First-principles data

Ra2LuSbO6 [Fm-3m], neutral lutetium self-interstitial, 30-atom cell
functional: GGA-PBEsol
remark: doubtful
total magnetization of the cell: 0.919 μB

Mg2Au4Sn [C2/m]
functional: MS0
density of electronic states g(E) within roughly 0.4 eV on either side of the Fermi level: 0.288 states/eV per atom

Na2Ti3O7-type Li2Ti3O7, niobium substitutional on titanium (site 3 of 3), 1 in 12
functional: r²SCAN
unit cell dimension a: 7.559 Å
b: 3.747 Å
unit cell dimension c: 9.393 Å
average bond length at the dopant site (5 nearest neighbors): 1.959 Å
relative change in volume per atom: 1.183 %

Zn2PBr [I-42d], neutral antisite bromine on the phosphorus sublattice, 32-atom cell, from the pure elements
functional: r²SCAN
formation enthalpy: 3.05 eV

AgCd2GaS2Se2 [Pm], Zn substituting for Ga, 1 in 4
functional: LDA
remark: doubtful: it includes the strain energy of another functional's geometry
substitution energy: -0.19 eV

Sc4N2Se3 [C2/m], (010) surface plane, 5.5 Å film
functional: r²SCAN
E_vac − E_CBM: 3.60 eV

TiZnGa [P-6m2], neutral antisite gallium on the zinc sublattice, 36-atom cell, from the pure elements
functional: SOGGA
remark: doubtful: it includes the strain energy of another functional's geometry
formation enthalpy: -0.25 eV

Ni3CuS8 [R-3], neutral sulfur vacancy (next to 3 Ni and 1 S), 24-atom cell, from the pure elements
functional: MACE-MPA-0 (machine-learned potential)
formation enthalpy: 0.59 eV

Pd3Se [Cmcm]
functional: GGA-PBEsol
lowest optical phonon frequency at Γ (imaginary shown as negative): 49.65 cm^-1

Sr2SeBr2 [R-3m], sheet, 1 layer
functional: HSE12
calculated bandgap energy: 4.78 eV

Mn2AuN [R-3m], (11-20) surface, 5.7 Å film
functional: HISS
magnetization M: 2.04 Bohr magnetons per atom

TaPd3, (10-10) film, about 14 Å thick ({10-10} on the underlying hexagonal axes), with Ni for the outermost Pd
functional: WC
E_vac − EF: 4.68 eV

thortveitite-type Sc2Ge2O7 [C2/m], Ti substituting for Sc, 1 in 6
functional: GGA-PBEsol
total magnetization of the cell: 0.926 μB
highest spin magnetic moment among all atomic sites: 0.441 μB

ordered W0.8Mo0.2S1.2Te0.8, chlorine substitutional on sulfur (site 2 of 6) in a sheet, 1 in 18
functional: r²SCAN
remark: doubtful: the run may have ended in a false, metastable or unconverged electronic or spin state
total magnetization of the cell: 0.000 μB
highest spin magnetic moment among all atomic sites: 0.000 μB

PtNi3Al4 [I4/mmm], neutral antisite aluminum on the platinum sublattice, 32-atom cell, from the pure elements
functional: r²SCAN
formation enthalpy: 2.39 eV

LiSrP [P-6m2], (11-20) surface, 6.4 Å film
functional: HISS
E_vac − E_CBM: 2.71 eV